According to DFT (PBEsol), PtLaSb in I41md, no. 109 has a resistivity times mean free path, ρλ (in the basal plane) of 21.76 10⁻¹⁶ Ω m², a resistivity times mean free path, ρλ (along c) of 41.79 10⁻¹⁶ Ω m², a Poisson's ratio (Hill average) of 0.397, a longitudinal speed of sound in a polycrystal of 3.653 km/s, a transverse speed of sound in a polycrystal of 1.508 km/s and an elastic Debye temperature of 173.4 K.
According to DFT-LDA, AlRu in P4/mmm, no. 123 has a resistivity times mean free path, ρλ (in the basal plane) of 5.553 10⁻¹⁶ Ω m² and a resistivity times mean free path, ρλ (along c) of 5.444 10⁻¹⁶ Ω m².
According to DFT (PBEsol), PtBaP in P-6m2, no. 187 has a resistivity times mean free path, ρλ (in the basal plane) of 11.61 10⁻¹⁶ Ω m² and a resistivity times mean free path, ρλ (along c) of 90.55 10⁻¹⁶ Ω m².
At the DFT (PBEsol) level, Cu2TiCaGe in I-4m2, no. 119 shows a resistivity times mean free path, ρλ (in the basal plane) of 18.25 10⁻¹⁶ Ω m², a resistivity times mean free path, ρλ (along c) of 78.21 10⁻¹⁶ Ω m², a Poisson's ratio (Hill average) of 0.320, a longitudinal speed of sound in a polycrystal of 5.061 km/s, a transverse speed of sound in a polycrystal of 2.606 km/s and an elastic Debye temperature of 337.0 K.